Simulation summary

HSE06 gives Au2NaKCs2As2 (Pm, No. 6) a mean distance from K to its 15 nearest neighbours of 4.033 Å and a mean distance from Cs to its 15 nearest neighbours of 3.928 Å.